DFT results

## Mn9Fe4Ga11 [Cmmm], (100) surface
DFT (r2SCAN) results
remark: perhaps lowered by a distortion
surface energy σ: 1.4 J/m^2

## Hf₄SiN₃ [P6₃/mmc, hexagonal], (101̄0) surface
DFT (r2SCAN) results
surface energy σ: 1.9 J/m^2

## α-Si₃N₄, (0001) surface
DFT (r2SCAN) results
surface energy σ: 2.8 J/m^2
experiment: Si3N4 (phase not stated): mean surface energy = 1.8 J/m² (clean powder)

## CaMn₂Ge₂ [I4/mmm, tetragonal], (103) surface
DFT (r2SCAN) results
surface energy σ: 1.0 J/m^2

## Ba2CaMgAl2F14 [C2/c], (310) surface
DFT (r2SCAN) results
surface energy σ: 0.5 J/m^2

## Ta₂AlC MAX phase [P6₃/mmc, hexagonal], (202̄1) surface
DFT (r2SCAN) results
surface energy σ: 2.4 J/m^2

## Zn₂TiO₄ [P4₃22, tetragonal], (001) surface
DFT (r2SCAN) results
surface energy σ: 1.1 J/m^2

## CoNi3Ge4 [Pm], (101) surface, no spin
DFT-PBEsol results
surface energy σ: 1.8 J/m^2

## RbTb₂Ag₃Te₅ [Cmcm, orthorhombic], (130) surface
r2SCAN+rVV10 results
surface energy σ: 0.4 J/m^2

## Re₂Al [I4/mmm, tetragonal], (001) surface
DFT (r2SCAN) results
surface energy σ: 2.9 J/m^2

## Zr₂Se [Pnnm, orthorhombic], (010) surface
DFT (r2SCAN) results
surface energy σ: 1.4 J/m^2

## sodalite-type Ca₄Al₆O₁₂Te, (211) surface
DFT (r2SCAN) results
surface energy σ: 1.4 J/m^2

## SrLaAgS₃ [Pnma, orthorhombic], (017) surface
DFT (r2SCAN) results
surface energy σ: 0.7 J/m^2

## AgCdSb [F4̄3m, cubic], (331) surface
DFT (r2SCAN) results
surface energy σ: 0.5 J/m^2

## Ru₃Al₂Ge [P3̄m1, trigonal], (101̄0) surface
DFT (r2SCAN) results
surface energy σ: 2.5 J/m^2

## IrCuB [Fdd2, orthorhombic], (010) surface
DFT (r2SCAN) results
surface energy σ: 2.0 J/m^2